First-principles data

With r2SCAN+rVV10, we obtain for the reaction GaCl3(g) → GaCl2* + Cl* (dissociative adsorption; GaCl2 goes to the N rest atom and Cl to the Al adatom) at an adatom and the nearest rest atom (bare Al and bare N) on AlN (000-1) surface, 2×2, Al adatoms, otherwise adsorbate-free (1.00 nm² surface cell) (remark: this method missed its lab check on barriers; other bonds change too) a reverse barrier of 0.19 eV. Calculations on the reaction N-MoF5* + N2H4 → N-MoF4(NHNH2)* + HF (co-reactant's ligand exchange; following N-H* + MoF6 → N-MoF5* + HF; the grafted Mo is bonded to one N of the surface; one surface proton has also moved) on NH2/NH-terminated β-Si3N4(0001) (6.0 NH2 nm⁻², 6.0 NH nm⁻²) (1.50 nm² surface cell) with rev-vdW-DF2//r2SCAN+rVV10 (remark: r2SCAN+rVV10 missed its lab check on barriers; a higher saddle may lie on the way; the saddle covers only a later part of the step; the saddle covers only part of the step) yield a reverse barrier (from the adsorbed products) of 0.48 eV. With RPBE, we obtain for a near-interface Si dangling bond backed by three Si, SiO2 on Si(001) (0.7 Å into the Si from interface 2, total charge 0, reaction: Si-H → bare Si + H in a nearby bond) (remark: one path at one site in one model; the products have a lower arrangement; the same calculation in HSE06 missed its lab check) a reverse barrier of 0.25 eV and a reaction energy (final less initial state) of 1.85 eV. With HSE06-D3(BJ)//r2SCAN+rVV10, we obtain for the reaction Ga(C2H5)3(g) → Ga(C2H5)2* + C2H5* (dissociative adsorption) at two atoms of one trimer (bare As and bare As) on (2×2) reconstruction of clean InAs(111)B (1.92 nm² surface cell) (remark: r2SCAN+rVV10 missed its lab check on barriers; other bonds change too) a reverse barrier of 0.86 eV. With rev-vdW-DF2//r2SCAN+rVV10, we obtain for the reaction O-H* + O-SiH(NMe2)2* → (O)2SiH(NMe2)* + HNMe2 (later ligand exchange; following O-H* + SiH(NMe2)3 → O-SiH(NMe2)2* + HNMe2; the grafted Si is bonded to one O of the surface) on hydroxyl-terminated α-Al2O3(0001), 15.3 bridging OH per nm² (1.37 nm² surface cell) (remark: r2SCAN+rVV10 missed its lab check on barriers; a higher saddle may lie on the way; a lower path may exist; other bonds change too; the by-product is still bonded) a reverse barrier (from the adsorbed products) of 0.55 eV. With DFT (r2SCAN), we obtain for an O vacancy near the interface of monoclinic HfO2(001) on amorphous SiO2 (0.5 Å into the monoclinic HfO2 from interface 2, total charge 0, reaction: the O vacancy + H2 → 2 H on its cations) (remark: one path at one site in one model; not checked against measurements) a reverse barrier of 2.51 eV. Calculations on a Si₂Ge≡Si• defect at the SiO2/Si0.5Ge0.5(001) interface, Si0.5Ge0.5 pseudomorphic to Si (0.8 Å into the Si0.5Ge0.5 from interface 2, total charge +1, reaction: Si-H + H in a bond of the channel → bare Si + H2) with DFT (r2SCAN) (remark: one path at one site in one model; the same calculation in HSE06 missed its lab check) yield a reverse barrier of 0.42 eV. With rev-vdW-DF2//r2SCAN+rVV10, we obtain for the etch step (*Si)SnF3 → *SiF + SnF2(g) (SnF2 leaving; once the site has reacted with 2 F2; Sn in place of the reacting Si atom) on Si(100)-(2×1), with one F on each dimer atom (1.18 nm² cell) (remark: r2SCAN+rVV10 missed its lab check on barriers; may include the relief of strain in an etched pit) a reverse barrier (from an intermediate) of 1.46 eV. With DFT (r2SCAN), we obtain for a Si dangling bond (backed by one Ge, one O and one Si) near the interface of HfO2/SiO2 on Si0.75Ge0.25(001) strained to Si (0.6 Å into the Si0.75Ge0.25 from interface 1, the upper (001) face of Si0.75Ge0.25 against SiO2, total charge -1, reaction: Si-H → bare Si + H in a nearby bond) (remark: one path at one site in one model; the bonds that change differ from those named; the same calculation in HSE06 missed its lab check) a reverse barrier of 0.50 eV. Calculations on the etch step (*O)3SnF + HF(g) → (*O)2SnF2···*OH (HF adding across the Sn-O back bond; Sn in place of the reacting Si atom) on α-cristobalite SiO2(101) surface with 4.9 single silanols/nm² (1.63 nm² surface cell) with rev-vdW-DF2//r2SCAN+rVV10 (remark: r2SCAN+rVV10 missed its lab check on barriers; the product has a lower form) yield a reverse barrier of 0.43 eV. With RPBE//r2SCAN+rVV10, we obtain for the ligand transfer F* + BCl3 → Cl* + BFCl2, which hands Cl to a top In atom (originally bonded to 6 F) on InF3(01-12) (1.17 nm² cell) (remark: r2SCAN+rVV10 missed its lab check on barriers; a lower path may exist; the saddle may be that of another motion) a reverse barrier (from the adsorbed products) of 0.89 eV. Calculations on oxygen vacancy (V_O) close to the interface between amorphous HfO2 and amorphous InGaZn4O7 (0.6 Å into the amorphous InGaZn4O7 from interface 1, total charge +1, reaction: H in the O vacancy → the vacancy + H on a nearby anion) with hybrid DFT (HSE06) (remark: one path at one site in one model; the vacancy has moved by the end; not checked against measurements) yield a reverse barrier of 0.13 eV and a reaction energy (final less initial state) of 0.83 eV.